Ta5Nb [Cmmm] by DFT (r2SCAN) (remark: metallic, and in good metals electrons carry most of the heat) => bulk over shear modulus 3.21, longitudinal sound speed 4.28 km/s, transverse sound speed 2.01 km/s, mean sound speed 2.26 km/s, Debye temperature 257 K, minimum lattice thermal conductivity 0.67 W/(m K)